Computed values

Compound & Theory & Result \\
\hline
Fm-3m BaO(100) on F-43m BP(100) & r2SCAN+rVV10 & shortest distance across 1.35 Å; interface dipole -3.40 eV \\
CuSe2 (101) [Pnnm] on a RbCl (110) [Fm-3m] substrate & r2SCAN+rVV10 & shortest distance across 3.35 Å; interface dipole 0.453 eV \\
Fd-3m ZnFe2O4(100) on Fd-3m ZnGa2O4(100) & r2SCAN+rVV10 & shortest distance across 1.95 Å; interface dipole -0.103 eV \\
Fm-3m NdSb(100) on P63mc AlN(10-10) & r2SCAN+rVV10 & shortest distance across 2.69 Å; interface dipole 0.599 eV \\
Na (110) [Im-3m] on a KErTe2 (10-11) [R-3m] substrate & r2SCAN+rVV10 & shortest distance across 3.09 Å; interface dipole 0.418 eV \\
F-43m SiGe(110) on P41212 SiO2(100) & r2SCAN+rVV10 & shortest distance across 1.67 Å \\
Pd (100) [Fm-3m] on a CsCuO (110) [Cmcm] substrate & r2SCAN+rVV10 & shortest distance across 3.10 Å; interface dipole 3.34 eV \\
Imm2 Cu2SnTe3(101) on Fm-3m CeO2(111) & r2SCAN+rVV10 & shortest distance across 1.89 Å; interface dipole 0.0389 eV \\
Sb (0001) [R-3m] on a MgSe (100) [Fm-3m] substrate & r2SCAN+rVV10 & shortest distance across 3.17 Å; interface dipole 0.103 eV \\
P4/mmm MnPt(110) on I41/amd TiO2(112) & r2SCAN+rVV10 & shortest distance across 1.87 Å; interface dipole -0.984 eV \\
SrY2O4 (100) [Pnma] on a Si (111) [Fd-3m] substrate, coincidence cell 2 & r2SCAN+rVV10 & shortest distance across 1.70 Å \\
TiAl3 (112) [I4/mmm] on an YAlO3 (100) [Pnma] substrate, coincidence cell 2 & r2SCAN+rVV10 & shortest distance across 1.85 Å; interface dipole 0.886 eV \\
Ru (0001) [P6_3/mmc] on a PbO (100) [Pbcm] substrate & r2SCAN+rVV10 & shortest distance across 2.72 Å; interface dipole 1.88 eV \\
Na (100) [Im-3m] on an AgInO2 (01-12) [R-3m] substrate & r2SCAN+rVV10 & shortest distance across 2.22 Å; interface dipole -1.73 eV \\
GaSb (111)A [F-43m] on a SrCaSn (001) [Pnma] substrate & r2SCAN+rVV10 & shortest distance across 2.68 Å \\
Au (111) [Fm-3m] on a Bi4Si3O12 (100) [I-43d] substrate, coincidence cell 3 & r2SCAN+rVV10 & shortest distance across 2.25 Å; interface dipole 0.439 eV \\